GGA-PBE run on (0001) CrSi2-type TaGe₂ surface, 4.5 Å thick finished: density of states within about 0.2 eV of the Fermi energy = 0.625 states/eV per atom
r²SCAN+D3(BJ) run on monoclinic GeAs [C2/m, No. 12] finished: unit-cell parameter a = 15.81 angstrom, cell length b = 3.790 angstrom, c lattice constant = 9.564 angstrom, density ρ = 5.251 g/cc, mean nearest-neighbour (NN) spacing = 2.448 angstrom, conventional-cell β = 102.4 degrees [experimental value: density = 5.37 g/cm³ (SiAs type, directly measured density)]
GGA-PBEsol run on AgAl₆ intermetallic [C2/m, No. 12], (100) surface, 13.0 Å thick finished: work function φ = 4.36 eV
GGA-PBE run on Si₂GeN₄ [Imma, No. 74] finished: mean atomic volume = 9.0 Å³ per atom
HSE run on Si₃H, 2D slab, F-terminated in place of the outermost H finished: ionization potential (IP) = 7.16 eV
PBEsol+SOC run on ZrSiC₂ [P6₃mc, No. 186] finished: calculated largest energy gap near the Fermi level = 0.738 eV, calculated HOMO-LUMO energy gap ΔEHL = 0.738 eV
GGA-PBEsol run on TiSn₃S₇Se [Cm, No. 8], 2D slab, 2 ML (remark: doubtful) finished: ionization potential (IP) = 6.51 eV
PET-MAD-S 1.6 (machine-learned potential) run on Ti₄Ta₂MoWSi₈ [Amm2, No. 38] finished: shear modulus (VRH average) = 72.32 GPa, E_Hill = 188.5 GPa, frequency of the highest optical mode at Γ in the computed cell = 421.8 1/cm, energy of mixing ΔE_mix (reference states: Ti₂TaMoSi₄ and Ti₂TaWSi₄, both in space group Pmm2) = 1.739 meV per atom, νH = 0.303, vL (polycrystal) = 5.867 km/s
HSE06@PBE run on GeSi3 [R3m], (11-20) surface, 5.8 Å film, hydrogen-capped finished: ionization potential (IP) = 5.16 eV
GGA-PBEsol run on Hf₂Au intermetallic, (110) thin film, ca. 9 Å thick, outermost gold exchanged for zinc finished: work function φ = 4.07 eV
SevenNet-0 (machine-learned potential) run on karrooite (MgTi2O5) [Cmcm], (001) surface, 10.1 Å film finished: specific surface energy = 1.02 J/m²
MACE-MPA-0 (machine-learned potential) run on LaNO₄ [I4₁/amd, No. 141] finished: ΔHf = -1.58 eV/atom
GGA-PBE run on tantalum tungsten oxide (TaWO₄) [Cmmm, No. 65] finished: ΔHf = -2.26 eV/atom
GGA-PBE run on ordered Si₀.₅Ge₀.₅ [Pmma, No. 51] finished: calculated smallest valence-to-conduction band gap at the same k-point = 0.612 eV
HSE run on Cd2SSe [P3m1], (11-20) surface, 8.4 Å film finished: ionization potential (IP) = 6.57 eV
GGA-PBE run on In2AlAs2Sb [Imm2] finished: unit-cell parameter a = 4.352 angstrom, cell length b = 4.385 angstrom, c lattice constant = 18.54 angstrom, density ρ = 4.960 g/cc, mean nearest-neighbour (NN) spacing = 2.631 angstrom, smallest interatomic separation = 2.548 angstrom
r²SCAN+rVV10 run on sodium cobalt gallium oxide (Na₂CoGaO₄) [C2/m, No. 12], (010) surface, 4.4 Å thick finished: specific surface energy = 1.98 J/m²
revPBE run on SrAuSi3 [I4mm], Pd substituting for Au, 1 in 5 finished: density of states within about 0.4 eV of the Fermi energy = 0.301 states/eV per atom
r²SCAN run on iron arsenide (Fe₂As) [P4/nmm, No. 129] finished: density of states within about 0.4 eV of the Fermi energy = 0.764 states/eV per atom, spin polarisation of the electronic states near the Fermi level = -34.85 %, maximum site-projected spin moment = 2.760 Bohr magnetons [experimental value: ordered moment = 2.05 μB (Cu2Sb type, for Fe, site M(II))]
r²SCAN+D3(BJ)-ATM run on (112̄0) InAlSbAs surface [P3m1, No. 156], 19.7 Å thick finished: ionization potential (IP) = 5.02 eV
GFN1-xTB (tight binding) run on SnSi3 [P-4m2] finished: frequency of the highest optical mode at Γ in the computed cell = 453.6 1/cm, ΔH_mix from the Fd3̄m end members Si and Sn = 77.84 meV per atom
GFN1-xTB (tight binding) run on TiMoWSnS₈ [P1̄, No. 2] finished: density of states within about 0.4 eV of the Fermi energy = 0.616 states/eV per atom, shear modulus (VRH average) = 22.69 GPa, E_Hill = 54.74 GPa, frequency of the highest optical mode at Γ in the computed cell = 366.7 1/cm, νH = 0.206, vL (polycrystal) = 3.455 km/s
HSE run on gallium aluminum indium antimonide (Ga₄AlIn₃Sb₈) [R3m, No. 160] (remark: doubtful: it includes the strain energy of another functional's geometry) finished: energy of mixing ΔE_mix (reference states: GaAlSb₂ and GaInSb₂, both in space group R3m) = 1.859 meV per atom
GGA-PBEsol run on HfTiO4 [C2/m], (100) surface, 10.1 Å film finished: EA = 3.66 eV